Simulation summary

Compound	Space group	Case	Method	Remark	Result
vacant As site near the interface of Al₂O₃ with As-terminated GaAs(001)	-	9.4 Å into the GaAs from interface 1, the upper As-terminated (001) face of GaAs against Al2O3, at a site bonded to 4 Ga	HISS	one site in one model; the defect moves or rebonds away from this site; not converged with the cell's size; the same calculation in HSE06 missed its lab check	U_eff = E(q+1) + E(q−1) − 2E(q) at q = -1 0.57 eV; U_eff = E(q+1) + E(q−1) − 2E(q) at q = -2 -0.73 eV
clean Ge(001)-(2×1) surface	-	band of the bend of GeH bonded to B and two Ge (mixed with the Ge-B stretch of BH2 bonded to two Ge; skeletal bend at GeH bonded to B and two Ge; the lower in wavenumber of 2 such; one mode per cell) at the reacting site after the step BH3(g) → BH2* + H* (at the two atoms of one dimer (bare Ge and bare Ge)), 2.6 nm² cell	PBEsol	not checked against measurements; other bonds also changed, which the equation doesn't show; the product may have lower forms	IR intensity per cell with the field normal to the surface 0.5 km/mol
Si₀.₅Ge₀.₅(100)-(2×1) slab with every dimer atom bonded to a single F	-	etch step F(g) → F (on its neighbour Si), with none of the surface's bonds parted, though Ge-Si is stretched to 3.0 Å (the first reaction of F• near the Ge-Si back bond of (*Si)2(*SiF)GeF), near the site: one Si atom starts bonded to Si at 2.35, Ge at 2.39, Ge at 2.40, Ge at 2.40 Å, 1.22 nm² cell	RPBE//r2SCAN+rVV10	not checked against measurements; its electronic state is in doubt; one random arrangement of the alloy	energy of reaction, separated reactants to product -3.45 eV
amorphous In-Ga-Zn-O (In:Ga:Zn = 1:3:6)	-	O atom (bonded to 1 In, 1 Ga and 1 Zn at 1.85 to 2.05 Å), defect-free, quenched sample 6	HSE06 on r2SCAN geometries	such values missed their lab check; a learned potential made the glass	¹⁷O quadrupole coupling constant (C_Q) 5.39 MHz
wurtzite AlN	P63mc	O on N's site next to S on N's site, charge +1, spin 1/2, about C1 symmetry	HSE06	this charge is never the stable one	total aluminum spin population 0.62 electrons; total nitrogen spin population 0.29 electrons; total oxygen spin population 0.09 electrons; total sulfur spin population 0.00 electrons
hydrolysis of Si-O in the SiF₂-O linkage of the SiF₂O(SiH₂O) ring (cluster model of strained SiO₂) by water with H₃PO₄ assisting, in aqueous solution	-	3 further explicit waters, etchant at 1 mol/L, associative path	ωB97M-V/SMD//B3LYP-D4	this method missed its lab check	ΔE_elec of the reactant complex vs. separated reactants -25.5 kJ mol⁻¹; electronic energy of the intermediate adduct with respect to the isolated reactants -82.4 kJ mol⁻¹; electronic energy of TS2 (Si–O bond cleavage and 2 H transfers) relative to separated reactants -73.9 kJ mol⁻¹; Eel(product complex) − Eel(separated reactants) -163.2 kJ mol⁻¹
amorphous Ga-Zn oxide (Ga:Zn = 1:1)	-	H atom (neighbours Zn at 1.55 Å (which has 3 O), Zn at 2.20 Å (4 O); nearest O at 2.52 and 2.54 Å) at interstitial H (charge -1; as H on metal; nearest metals Zn at 1.6 Å, Zn at 2.2 Å, Zn at 2.4 Å, Zn at 2.8 Å and Ga at 2.8 Å)	r²SCAN	such values missed their lab check, which had only other elements; a learned potential made the glass; usually not the lowest form at this charge; includes a lasting rearrangement of the glass	nuclear quadrupole coupling constant C_Q of ²H 0.072 MHz; EFG tensor asymmetry 0.03
hydroxylated monoclinic HfO2(-111), with 2.3 terminal OH and 2.3 bridging OH per nm²	-	C atom (in C16H40N4Ta; bonded to 3 H and C; one of 9 alike) of reacted Ta(NtBu)(NEt2)3 (turned into C16H40N4Ta (with H from the slab, on O)), coverage 0.57 per nm²	r2SCAN on r2SCAN+rVV10 geometries	other products may be lower	atoms-in-molecules (AIM) charge on C in the ground state -0.02 e; QTAIM charge of C in the presence of the core hole, including the hole's charge -1.09 e; core-hole-induced increase in the adsorbate's Bader electron count (overestimates CT) 0.09; spread of the C 1s initial-state shifts across like atoms (highest minus lowest) 0.74 eV
ordered Hf₀.₅Zr₀.₅O₂	Pc, monoclinic	Co_Hf center, polar orthorhombic phase, Hf and Zr in alternate (001) planes, charge -2, spin 3/2, about C1 symmetry, nucleus: Zr with 7 O at 1.98 to 2.29 Å, 3.6 Å from the atom with the most spin	HSE06	not checked against measurements; the sign means little, as η is near 1	e²qQ/h (⁹¹Zr) -28.3 MHz; asymmetry parameter of the electric-field-gradient (EFG) tensor 0.91
diamond cubic Si	Fd-3m	Ga on Si's site next to Pt on Si's site, charge 0, spin 1/2, about Cs symmetry, nucleus: Pt with 3 Si at 2.33 to 2.35 Å and 1 Ga at 2.50 Å, part of the defect and with the most spin	r2SCAN on HSE06 geometries	transition-metal guests' couplings missed their lab check; much of the isotropic part may be the PAW potential's error; the orbital term is left out, and may be large; in a test radical the isotropic part was over 25% off the all-electron value	isotropic hfcc for ¹⁹⁵Pt -397 MHz
surface reaction MoNBr(ads) + H(ads) → MoN(ads) + HBr(ads) on Mo/N-terminated β-Mo₂N(001)	-	-	RPBE//rev-vdW-DF2	the path's real top is probably higher; only an estimate, as no saddle converged; the top lies below the separated reactants or products	ΔE‡ from the separately adsorbed reactants 2.63 eV
near-interface Ga_Hf in an a-HfO₂/a-In₃GaZn₂O₈ stack	-	5.8 Å into the amorphous HfO2 from interface 1, at a site bonded to 6 O, Fermi level at the VBM of amorphous In3GaZn2O8, against α-Ga and hcp Hf	HISS	one site in one model; a hybrid's energy for a metal is a doubtful reference; not checked against measurements	defect formation energy E_f for q = +1 6.09 eV; defect formation energy E_f for q = 0 8.08 eV; defect formation energy E_f for q = -1 8.80 eV
alpha-quartz silica	-	Vac_Si–Vac_O pair, in its lowest form at each charge	HSE06	depends on the cell's size; not checked against measurements	(2-/-) charge transition level above the VBM 4.41 eV; pressure coefficient of ε(-1/-2) − EV -477 meV/GPa; pressure coefficient of EC − ε(-1/-2) 582 meV/GPa
amorphous In-Ga-Zn oxide (In:Ga:Zn = 2:1:2)	-	In atom (bonded to 5 O; 3.65 Å from the defect) at an O vacancy (charge +2; the missing O was bonded to 2 In, 1 Ga and 1 Zn; nearest metals Ga at 1.6 Å, Zn at 2.1 Å, In at 2.6 Å, In at 2.8 Å and Zn at 3.4 Å)	HSE06 on r2SCAN geometries	such values missed their lab check, which had only other elements; a learned potential made the glass	C_Q(¹¹⁵In) -286 MHz
reaction Rh(acac)(cod)* → Rh(CH3C(O)CHC(CH2)O)(cod)* + H* on Rh(111) precovered with 4.5 C2H5 per nm²	-	1.57 nm² cell, acac: acetylacetonate, cod: 1,5-cyclooctadiene	optB88-vdW//rev-vdW-DF2	the same calculation in rev-vdW-DF2 missed its lab check on clean surfaces' barriers; it binds differently on the clean surface	coverage-induced shift of the transition-state energy from its clean-surface value, both relative to the gas phase 2.24 eV
3C-SiC	F-43m	B on Si's site next to C on Si's site, 3C polytype, charge 0, Cs symmetry	PBEsol at r2SCAN's lattice	-	d_min(C–C) at the defect 1.578 Å; average distance between the defect B atom and 3 neighboring C atoms 1.651 Å